Simulation summary

[rev-vdW-DF2] Ir(hfac) adsorbed on Ir(100), hfac: hexafluoroacetylacetonate: net charge of the adsorbed species by Bader analysis = -0.79 e, adsorption-induced work function shift Δφ for a surface area of 1.86 nm² per adsorbate = 0.06 eV, highest unscaled harmonic adsorbate frequency ω_max = 2991 1/cm